Calculated properties

compound & symmetry & system & theory & result \\
\hline
GeNb₂O₇ & Pnna & - & r2SCAN+rVV10 & energy of formation -2.55 eV/atom \\
Co2Pd14S7 & Fmm2 & (210) surface & PBEsol & surface energy 1.20 J/m2 \\
IrMg₂O₄ & Imma & - & r2SCAN & energy of formation -2.03 eV/atom \\
Sn₁₈MgS₄₁ & P1 & - & r2SCAN+rVV10 & volume 25.6 Å³/atom \\